formula	system	theory	remark	⁷¹Ga NMR quadrupolar coupling parameter C_Q [MHz]	EFG tensor asymmetry
amorphous InGaZnO4 (cooled at 270 K/ps)	Ga atom (bonded to 4 O; 2.85 Å from the defect) at an O vacancy holding two H (charge +2; as one H on metal and a hydroxyl; the missing O was bonded to 2 Ga and 1 Zn; nearest metals Ga at 1.8 Å, Zn at 1.9 Å, Ga at 2.4 Å, In at 2.8 Å and Zn at 3.6 Å)	r²SCAN	such values missed their lab check; a learned potential made the glass; includes a lasting rearrangement of the glass	14.7	0.77